{"compound": "Br1 H1 Pt1", "space_group": "#40", "method": "r2SCAN+rVV10", "ΔHf [eV/atom]": -0.15}
{"compound": "Be1 Cd1 Se2", "space_group": "#122", "method": "r2SCAN shifted to the HSE06 gap", "absorption threshold for vertical transitions at α = 1 μm⁻¹ [eV]": 2.86, "calculated absorption threshold measured from the band-gap energy [eV]": 0.10, "absorption threshold for vertical transitions at α = 10 μm⁻¹ [eV]": 3.81, "α at 589 nm (direct transitions only) [per μm]": 0.00, "ideal solar conversion efficiency of a 0.5 micron thick PV cell without phonon-assisted absorption [%]": 6.3}
{"compound": "Ir1 Ni1 Sn2", "space_group": "#51", "method": "r²SCAN", "Ni 3d PDOS per atom integrated over occupied states": 8.9, "occupied Ni 3d band centre relative to EF [eV]": -1.90, "Ir 5d PDOS per atom integrated over occupied states": 8.2, "occupied Ir 5d band centre relative to EF [eV]": -2.65, "Sn 5s PDOS per atom integrated over occupied states": 1.5, "occupied Sn 5s band centre relative to EF [eV]": -7.60}
{"compound": "NiRu2Al3", "space_group": "P4/mmm", "method": "r²SCAN", "mean Bader charge on nickel atoms [e]": -1.40, "mean Bader charge on ruthenium atoms [e]": -2.30, "mean Bader charge on aluminum atoms [e]": 2.00}
{"compound": "C₆H₁₀ClN₃", "space_group": "#15", "method": "r2SCAN+rVV10 shifted to the HSE06 gap", "static refractive index n(0)": 1.71, "electronic contribution to the dielectric constant": 2.94, "refractive index at 589 nm": 1.75, "long-wavelength birefringence": 0.170, "birefringence value (Δn) at λ = 589 nm": 0.184, "Abbe number Vd": 25}
{"compound": "Ir1 Mg1 Rh1 V1", "space_group": "#216", "system": "iridium-193 Mössbauer spectra", "method": "r²SCAN", "δ(Ir) relative to metallic Ir [mm/s]": 0.91, "Mössbauer quadrupole splitting of iridium [mm/s]": 0.00}
{"compound": "Cl4 F2 In2 Np1", "space_group": "#12", "method": "r2SCAN+rVV10", "abs(m_spin) on Np (SOC) [Bohr magnetons]": 2.41, "total spin moment (SOC included) [μB per formula unit]": 2.87}
{"compound": "Ag3 Au8 In1", "space_group": "#10", "method": "r²SCAN", "NN Au–Au separation [Å]": 2.90, "NN Ag–Ag separation [Å]": 2.91, "nearest-neighbour Au–In distance [Å]": 2.92}